In3GaN4 (space group P3m1); DFT-PBE (remark: doubtful: it includes the strain energy of another functional's geometry); ΔH<sub>f</sub>: 0.03 eV per atom